Simulation summary

Within r2SCAN, CoPt2 [C2/m] is found to have an incompressibility of 236 GPa.

TiTlLi₂CsO₄ [No. 55] was studied in r2SCAN+rVV10, where its total magnetic moment per atom equals 0.0 μB per atom.

Ca₃Sr₃Li₈Si₄N₁₂ [No. 3] was studied in r2SCAN, where its modulus of elasticity in shear equals 71 GPa and its Young's modulus equals 173 GPa.

Sc₄FeNiLi₄O₁₀ [No. 15] was studied in r2SCAN+U (remark: the magnetic order is undecided), where its total magnetic moment per atom equals 0.0 μB per atom.

WCo₃Ac₄O₁₂ [No. 14] was studied in r2SCAN+U, where its D_calc equals 9.02 g/cc and its E_compound − E_competing phases equals -8 meV atom⁻¹.

Within r2SCAN, GaInPtYb [No. 36] is found to have an incompressibility of 88 GPa.

Within r2SCAN, a Ti₂ZrN₃(010) slab [No. 71] is found to have a vacuum work function of 2.5 eV.

WYCa₅O₅NF₆ [No. 1] was studied in r2SCAN+rVV10, where its self-trapping energy for holes equals 0.85 eV and its position of the hole polaron level relative to the valence band edge equals 2.24 eV.

Mo₂Ca₃O₇ [No. 36] was studied in r2SCAN, where its D_calc equals 4.67 g/cc, its E_compound − E_competing phases equals 44 meV atom⁻¹ and its cohesive energy (E_coh) equals 5.82 eV atom⁻¹.

ZnCd₂HgBaTe₅ [No. 19] was studied in r2SCAN+rVV10, where its total magnetic moment per atom equals 0.0 μB per atom.

Within r2SCAN, a Th₂Zn₆Lu₂O₆S₇(001) slab [No. 38] is found to have a surface energy per unit area of 0.8 J/m^2.

Sc₃YO₆ [No. 206] was studied in TASK, where its calculated offset of the lowest direct gap above the band gap from the TASK meta-GGA equals 0.07 eV.